DFT results

LaLuSi2 (No. 38); r²SCAN; electronic density of states near the Fermi level (within about 0.2 eV) 0.623 states/eV per atom; mean Fermi speed 3.481 10⁵ m/s; G_VRH 50.01 GPa; Hill-averaged Young's modulus 124.5 GPa; VRH Poisson's ratio 0.245; polycrystalline longitudinal elastic wave velocity vl 4.714 km/s
CrNi6Ge (P4/mmm); AM05; electronic density of states near the Fermi level (within about 0.2 eV) 0.945 states/eV per atom; near-EF spin polarization 61.13 %; largest local spin magnetic moment μ_spin 1.601 μ_B
In3BN2P2 (No. 156); GGA-PBEsol; electronic density of states near the Fermi level (within about 0.2 eV) 0.103 states/eV per atom
MoSn2S4Se2 (C2/m), +2% biaxial strain in the (001) plane; r²SCAN+rVV10; electronic density of states near the Fermi level (within about 0.2 eV) 0.276 states/eV per atom; near-EF spin polarization 76.60 %; largest local spin magnetic moment μ_spin 1.766 μ_B; energy relative to the unstrained structure 7.597 meV per atom; mean in-plane stress σ∥ (positive = tensile) 2.267 GPa
Ba2VMoO6 (No. 225), at 10 GPa; GGA-PBEsol; electronic density of states near the Fermi level (within about 0.2 eV) 0.332 states/eV per atom
Cd5Cu3 (No. 107); vdW-DF-cx; electronic density of states near the Fermi level (within about 0.2 eV) 0.244 states/eV per atom
niobium disulfide (NbS2) (No. 187); DFT-LDA; electronic density of states near the Fermi level (within about 0.2 eV) 0.899 states/eV per atom; mean Fermi speed 2.374 10⁵ m/s
Ba2PtCu (No. 160); BEEF-vdW; electronic density of states near the Fermi level (within about 0.2 eV) 0.845 states/eV per atom; mean Fermi speed 3.364 10⁵ m/s
Re3Ge (No. 139), on the lattice of Mn3Ge; HSE; electronic density of states near the Fermi level (within about 0.2 eV) 0.705 states/eV per atom; mean Fermi speed 6.192 10⁵ m/s
Pd7Al (No. 139); GGA-PBEsol; electronic density of states near the Fermi level (within about 0.2 eV) 1.127 states/eV per atom
Mn2PbAl (P4/mmm), on the lattice of Mn2GaAl; GGA-PBEsol; electronic density of states near the Fermi level (within about 0.2 eV) 0.911 states/eV per atom; mean Fermi speed 2.892 10⁵ m/s; near-EF spin polarization -68.63 %; largest local spin magnetic moment μ_spin 1.252 μ_B
Ta2Nb2SiC2 (No. 160), +2.4% biaxial strain in the (0001) plane, other dimensions held; vdW-DF2; electronic density of states near the Fermi level (within about 0.2 eV) 0.616 states/eV per atom
Sc2MnMoO6 (No. 146); r²SCAN+rVV10; electronic density of states near the Fermi level (within about 0.2 eV) 0.370 states/eV per atom; near-EF spin polarization 100 %; largest local spin magnetic moment μ_spin 4.370 μ_B
In6Al2O (No. 225); TM; electronic density of states near the Fermi level (within about 0.2 eV) 0.455 states/eV per atom
SnReTe4 (No. 12); HSE; electronic density of states near the Fermi level (within about 0.2 eV) 0.412 states/eV per atom; near-EF spin polarization 1.78 %; largest local spin magnetic moment μ_spin 1.775 μ_B
V5MnFe4 (No. 123); PBEsol+SOC; electronic density of states near the Fermi level (within about 0.2 eV) 1.187 states/eV per atom; largest local spin magnetic moment μ_spin 0.934 μ_B; largest orbital moment magnitude on any atom 0.014 μ_B
Mo6RhPd (No. 200); GGA-PBEsol; electronic density of states near the Fermi level (within about 0.2 eV) 1.155 states/eV per atom; G_VRH 90.05 GPa; Hill-averaged Young's modulus 243.7 GPa; elastic tensor component C11 504.2 GPa; elastic tensor component C12 163.5 GPa; elastic tensor component C44 57.05 GPa
CuCl2, sheet, -2.4% uniaxial strain in its plane, at right angles to a shortest lattice vector; GGA-PBEsol (remark: doubtful: a missing or small moment may come from starting with too little spin, or none); electronic density of states near the Fermi level (within about 0.2 eV) 1.083 states/eV per atom
2Ha-tantalum diselenide, -2.4% uniaxial strain along [1-100]; r²SCAN; electronic density of states near the Fermi level (within about 0.2 eV) 0.762 states/eV per atom
PtNi3Si2 (No. 187); HSE12; electronic density of states near the Fermi level (within about 0.2 eV) 0.287 states/eV per atom
CaMg3La2Pt4 (No. 21); HISS; electronic density of states near the Fermi level (within about 0.2 eV) 0.412 states/eV per atom
Mg3LuTe4 (Cmmm); WC; electronic density of states near the Fermi level (within about 0.2 eV) 0.354 states/eV per atom
plutonium monosilicide (PuSi) (No. 216); GAM (remark: not the ground state); electronic density of states near the Fermi level (within about 0.2 eV) 6.019 states/eV per atom; mean Fermi speed 0.668 10⁵ m/s; near-EF spin polarization 66.91 %; largest local spin magnetic moment μ_spin 5.416 μ_B; total-energy difference E − E_Pnma 1398 meV per atom
SrPdAs (P-6m2), on the lattice of BaPdAs; LDA (VWN); electronic density of states near the Fermi level (within about 0.2 eV) 0.509 states/eV per atom; mean Fermi speed 5.732 10⁵ m/s